First-principles data

- monoclinic WAlO4 (110) surface [C2/m, No. 12], 4.8-Å-thick slab: HSE06 electron affinity 3.5 eV
- tetragonal TaPd5Al4 [P4/mmm, No. 123]: HSE06 (remark: doubtful: it includes the strain energy of another functional's geometry) enthalpy of formation -0.9 eV/atom
- monoclinic La3Pd2Sn4 [C2/m, No. 12]: PBEsol (remark: without LO-TO splitting) maximum zone-center phonon frequency (no LO-TO splitting) 181 1/cm
- tetragonal IrCoPtAl (110) surface [P4mm, No. 99], 5.9-Å-thick slab: r2SCAN surface energy γ 2.1 J/m²